Calculated properties

Formula, Symmetry, Method, Result
triclinic Ba₂CrN₃, P1̄, DFT (r2SCAN), average self-force constant of Ba 89 N/m; average self-force constant of Cr 616 N/m; average self-force constant of N 205 N/m
AgZn2GaO4, I-42m, DFT (r2SCAN), average self-force constant of Ag 67 N/m; average self-force constant of Zn 153 N/m; average self-force constant of Ga 363 N/m; average self-force constant of O 210 N/m